First-principles data

1. triclinic C22H28N2O6 in #2: r2SCAN+SOC valence-band spin splitting 0.00 meV, spin-splitting coefficient αVB 0.00 eV Å, spin splitting ΔCB 0.00 meV, conduction-band spin-splitting coefficient α 0.00 eV Å
2. orthorhombic Ge1 N1 Ru2 Sr2 in #71: r²SCAN absorptive part ε2 of the interband dielectric function averaged from 800 to 2500 nm 11
3. monoclinic Ba3 Bi4 Ca2 in #12: r2SCAN+rVV10 ρ × λ (worst axis) 522 ×10⁻¹⁶ Ω m²
4. monoclinic Cu2 Li2 Na1 O4 in #12: r2SCAN shifted to the HSE06 gap static refractive index n(0) 2.19, electronic dielectric constant 4.81, refractive index at 589 nm 3.33, long-wavelength birefringence 0.834, optical birefringence at 589 nm 2.420, energy at which direct absorption first reaches 1 per micrometre 1.90 eV
5. monoclinic Au2 Br1 Cs4 H1 in #10: r2SCAN+rVV10 formation energy -0.66 eV/atom
6. cubic Al2 Li1 Rh1 in #225: r²SCAN Im ε_inter at ħω = 3 eV 7.4, Im ε_inter at ħω = 5 eV 5.8
7. rhombohedral Al9 Pt3 Sr1 in #155: r²SCAN absorptive part ε2 of the interband dielectric function averaged from 800 to 2500 nm 22
8. tetragonal Ba2 In1 Nb1 O6 in #123: r²SCAN nearest-neighbour Nb–O distance 1.93 Å, nearest-neighbour In–O distance 2.07 Å, nearest-neighbour Ba–O distance 2.85 Å